Simulation summary

crystal & space group & system & experiment & theory & remark & result \\
\hline
Mo$_{4}$S$_{2}$Se$_{3}$Te$_{3}$ & P3m1 & neutral tellurium-site vacancy (VTe) (site 2 of 3), supercell size: 36 atoms & - & r2SCAN+rVV10 & - & average nearest-neighbor outward relaxation at the defect site -0.067 Å; displacement d$_{max}$ of the most displaced host atom 0.076 Å \\
GaAlSb2 & R3m & (11-20) surface, 8.8 Å film & - & LDA & - & electron affinity χ 4.25 eV \\
IrS2 & Pnma & - & optical gap = 0.9 eV (300 K, direct) & PBE0 & - & theoretical widest gap in the density of states around E$_{F}$ 1.745 eV; theoretical energy separation between the highest filled and lowest empty states 1.745 eV \\
Bi$_{2}$O$_{2}$Se & I4/mmm & - & - & HSE06@PBE & - & theoretical energy gap 1.19 eV \\
In4AlAs2Sb3 & Cm & - & - & PBEsol & - & atomic volume 30.9 Å3/atom \\
SiTi & - & thin (100)-oriented layer, thickness t ≈ 10 Å & - & PBEsol & - & cell length a 3.620 Å; b-axis length 4.963 Å; mean nearest-neighbor separation 2.442 Å; out-of-plane distance between the outermost atoms 8.077 Å \\
CdCl$_{8}$Li$_{4}$Na$_{2}$ & I4/mmm & - & - & PBE & doubtful: the cell and its end members may not have kept one structure & mixing enthalpy with respect to Fm-3m Na$_{6}$CdCl$_{8}$ and Fm-3m Li$_{6}$CdCl$_{8}$ 22.93 meV/atom \\
TeSe & P4/mmm & (110) surface, 14.3 Å film & - & PW91 & - & work function Φ 4.67 eV \\